Calculated properties

- PtTiSi2, (010) thin film, about 13 Å thick (on the ordered crystal's own axes), with Ir for the outermost Pt: LDA (remark: doubtful) density of electronic states g(E) within roughly 0.2 eV on either side of the Fermi level 0.598 states/eV per atom
- trigonal Ti2C [R-3m], (11-20) face, 6.1 Å film: PBEsol density of electronic states g(E) within roughly 0.2 eV on either side of the Fermi level 1.223 states/eV per atom